HSE06 (partly with r²SCAN force constants) + T-matrix and Boltzmann transport run on rutile tin dioxide, Mg_i, charge state +2, free-carrier scattering neglected, defect concentration 1 × 10²⁰ cm⁻³, directionally averaged (remark: the same calculation in r2SCAN missed its lab check on dopants that give free carriers; the defect's scattering is probably a little low) finished: phonon thermal conductivity at 300 K with mean free paths limited to 20 nm by boundary scattering = 9.52 W m⁻¹ K⁻¹, phonon thermal conductivity at 300 K with mean free paths limited to 100 nm by boundary scattering = 16.2 W m⁻¹ K⁻¹, phonon thermal conductivity at 300 K with mean free paths limited to 1000 nm by boundary scattering = 24.9 W m⁻¹ K⁻¹
HSE06 (partly with r²SCAN force constants) + T-matrix and Boltzmann transport run on sapphire (alumina), Hf_Al, q = -1, w/o free-carrier scattering, directional avg. (remark: the same calculation in r2SCAN missed its lab check on dopants that give free carriers; the defect's scattering is probably a little low; may not be converged in the phonon mesh) finished: lattice heat conductivity for 1 × 10¹⁷ defects per cubic centimetre at 300 K = 37.3 W m⁻¹ K⁻¹, kL (300 K, defect conc. 1e18 cm⁻³) = 36.8 W m⁻¹ K⁻¹, lattice thermal conductivity (LTC) with 1 × 10^19 defects/cm^3 at T = 300 K = 33.6 W m⁻¹ K⁻¹, phonon thermal conductivity at 300 K and a defect density of 1 × 10²⁰ cm⁻³ = 22.5 W m⁻¹ K⁻¹, lattice thermal conductivity κL (300 K, 1e21 defects/cm³) = 8.79 W m⁻¹ K⁻¹
r²SCAN + T-matrix and Boltzmann transport run on wurtzite zinc oxide, Au_Zn, defect charge +1, Au in a relaxed off-site position, scattering by free carriers excluded, 1e20 defects per cm³, mean over crystal directions (remark: this method missed its lab check on dopants that give free carriers; the defect's scattering is probably a little low; sensitive to a small gap between the defect's levels) finished: κ_lat at 300 K with the defect modeled as a pure force-constant perturbation = 36.3 W m⁻¹ K⁻¹
PBEsol (partly with r²SCAN force constants) + T-matrix and Boltzmann transport run on β-silicon nitride, Pb_Si, uncharged defects at 1E20/cm3, mean over crystal directions (remark: the same calculation in r2SCAN missed its lab check; this method makes the pure crystal's conductivity far too high) finished: κL (300 K, defect mass perturbation only) = 56.0 W m⁻¹ K⁻¹, κ_lat at 300 K with the defect modeled as a pure force-constant perturbation = 81.3 W m⁻¹ K⁻¹
HSE06 (partly with r²SCAN force constants) + T-matrix and Boltzmann transport run on zincblende GeSi, Ag_Ge, modeled as ordered, q = -1 defects at 1E20/cm³, no phonon scattering by electrons or holes (remark: the same calculation in r2SCAN missed its lab check on dopants that give free carriers; rough, as its electronic state depends on the k-points; the real, disordered material conducts heat much less well; the force constants are rough) finished: phonon thermal conductivity at 300 K with mean free paths limited to 20 nm by boundary scattering = 6.99 W m⁻¹ K⁻¹, phonon thermal conductivity at 300 K with mean free paths limited to 100 nm by boundary scattering = 12.5 W m⁻¹ K⁻¹, phonon thermal conductivity at 300 K with mean free paths limited to 1000 nm by boundary scattering = 18.2 W m⁻¹ K⁻¹
r²SCAN + T-matrix and Boltzmann transport run on 4H-silicon carbide, K_C, 4H, C(h) site, charge state +1, 2 unpaired electrons, free-carrier scattering neglected, directionally averaged (remark: this method missed its lab check on dopants that give free carriers; the defect's scattering is probably a little low; leaves out scattering by the defect's spin or reorientation) finished: lattice heat conductivity for 1 × 10¹⁷ defects per cubic centimetre at 300 K = 425 W m⁻¹ K⁻¹, kL (300 K, defect conc. 1e18 cm⁻³) = 402 W m⁻¹ K⁻¹, lattice thermal conductivity (LTC) with 1 × 10^19 defects/cm^3 at T = 300 K = 321 W m⁻¹ K⁻¹, phonon thermal conductivity at 300 K and a defect density of 1 × 10²⁰ cm⁻³ = 173 W m⁻¹ K⁻¹
r²SCAN + T-matrix and Boltzmann transport run on wurtzite GaN [P63mc], interstitial Si, charge +2, no free-carrier scattering, 1e20 defects/cm³ (remark: this method missed its lab check on dopants that give free carriers; the defect's scattering is probably a little low; its structure depends on the supercell's size) finished: 300 K lattice thermal conductivity k⊥c = 107 W m⁻¹ K⁻¹, c-axis lattice thermal conductivity κL at 300 K = 92.4 W m⁻¹ K⁻¹